## a free-standing (10-10) film of 6 cation layers cut from wurtzite (P63mc) AlN, 3×2 cell, bare, doped with 1 Sc for Al per 92 Å² cell, dopants in the middle layers
r2SCAN+rVV10 results
remark: not checked against measurements
mean effective coordination number of Sc: 4.0
mean bond length of Sc: 2.045 Å
mean Bader charge of Sc: 1.87 e
mean change in the bond vectors far from the dopants: 0.01 Å